Computed values

[HSE06] GaIn3S3Se (Pm), neutral vacant In site (next to 1 In, 2 S and 1 Se), relative to the pure elements, supercell of 32 atoms: formation energy E_f = 3.64 eV
[PBEsol] AlSb2Ti5 (C2/c), neutral vacant Al site, relative to the pure elements, supercell of 32 atoms: formation energy E_f = 3.19 eV